Calculated properties

We ran r2SCAN on niobium gallium carbide (Nb<sub>2</sub>GaC) (space group R3m, rhombohedral) and found that its niobium 4d density of states at the Fermi energy per eV per niobium atom is 0.72, its gallium 4s density of states at the Fermi energy per eV per gallium atom is 0.006, its gallium 4p density of states at the Fermi energy per eV per gallium atom is 0.11 and its carbon 2p density of states at the Fermi energy per eV per carbon atom is 0.060. When Pd<sub>4</sub>Te<sub>3</sub>Se<sub>2</sub> (space group C2/m, monoclinic) is calculated with r2SCAN, the palladium 4d density of states at the Fermi energy per eV per palladium atom is 0.30, the tellurium 5s density of states at the Fermi energy per eV per tellurium atom is 0.029, the tellurium 5p density of states at the Fermi energy per eV per tellurium atom is 0.50 and the selenium 4p density of states at the Fermi energy per eV per selenium atom is 0.35. We ran r2SCAN on Al<sub>4</sub>ZnHf (space group Cmmm, orthorhombic) and found that its hafnium 5d density of states at the Fermi energy per eV per hafnium atom is 0.63, its zinc 3d density of states at the Fermi energy per eV per zinc atom is 0.011 and its aluminum 3p density of states at the Fermi energy per eV per aluminum atom is 0.21. When Zn<sub>6</sub>RhMgSr<sub>2</sub> (space group R-3m, rhombohedral) is calculated with r2SCAN, the strontium 4d density of states at the Fermi energy per eV per strontium atom is 0.87, the rhodium 4d density of states at the Fermi energy per eV per rhodium atom is 0.54 and the zinc 3d density of states at the Fermi energy per eV per zinc atom is 0.009. When Sn<sub>5</sub>Ti<sub>6</sub> (space group P6<sub>3</sub>/mmc, hexagonal) is calculated with r2SCAN, the titanium 3d density of states at the Fermi energy per eV per titanium atom is 0.99, the tin 5s density of states at the Fermi energy per eV per tin atom is 0.008 and the tin 5p density of states at the Fermi energy per eV per tin atom is 0.16. When AlRu<sub>5</sub>Ta<sub>4</sub> (space group P4/mmm, tetragonal) is calculated with r2SCAN, the tantalum 5d density of states at the Fermi energy per eV per tantalum atom is 0.72, the ruthenium 4d density of states at the Fermi energy per eV per ruthenium atom is 0.53 and the aluminum 3p density of states at the Fermi energy per eV per aluminum atom is 0.084. When Ir<sub>3</sub>Ge<sub>4</sub> (space group C2/m, monoclinic) is calculated with r2SCAN, the iridium 5d density of states at the Fermi energy per eV per iridium atom is 0.44, the germanium 4s density of states at the Fermi energy per eV per germanium atom is 0.039 and the germanium 4p density of states at the Fermi energy per eV per germanium atom is 0.34. We ran r2SCAN on YSc3C2Te2 (space group P3m1) and found that its yttrium 4d density of states at the Fermi energy per eV per yttrium atom is 0.27, its scandium 3d density of states at the Fermi energy per eV per scandium atom is 0.25, its carbon 2p density of states at the Fermi energy per eV per carbon atom is 0.039, its tellurium 5s density of states at the Fermi energy per eV per tellurium atom is 0.001 and its tellurium 5p density of states at the Fermi energy per eV per tellurium atom is 0.15. We ran r2SCAN on Y<sub>3</sub>CS<sub>2</sub> (space group Immm, orthorhombic) and found that its yttrium 4d density of states at the Fermi energy per eV per yttrium atom is 0.40, its carbon 2p density of states at the Fermi energy per eV per carbon atom is 0.090 and its sulfur 3p density of states at the Fermi energy per eV per sulfur atom is 0.050. When IrFe<sub>2</sub>Si (space group P4mm, tetragonal) is calculated with r2SCAN, the iron 3d density of states at the Fermi energy per eV per iron atom is 0.33, the iridium 5d density of states at the Fermi energy per eV per iridium atom is 0.23 and the silicon 3p density of states at the Fermi energy per eV per silicon atom is 0.12. When ZnCu<sub>16</sub>Y<sub>2</sub> (space group R3m, rhombohedral) is calculated with r2SCAN, the yttrium 4d density of states at the Fermi energy per eV per yttrium atom is 1.01, the copper 3d density of states at the Fermi energy per eV per copper atom is 0.12 and the zinc 3d density of states at the Fermi energy per eV per zinc atom is 0.009. When CdAg<sub>6</sub>F<sub>12</sub> (space group R-3, rhombohedral) is calculated with r2SCAN, the silver 4d density of states at the Fermi energy per eV per silver atom is 0.78, the cadmium 4d density of states at the Fermi energy per eV per cadmium atom is 0.023 and the fluorine 2p density of states at the Fermi energy per eV per fluorine atom is 0.19.